DFT results

1. HfTe5 [Cmcm], dilute Al solute: r²SCAN+rVV10 (remark: it replaces Hf; with a chemical potential of -3.02 eV for the replaced atom) enthalpy of solution from the pure element 0.13 eV
2. CaTe3O8 [C2/c], substitutional Cl impurity at the O site (ClO), 8f lattice site located at 0.1, 0.24, 0.12: HSE06 transition level (+/−) above Ev 2.41 eV, transition level (+/−) below Ec 1.28 eV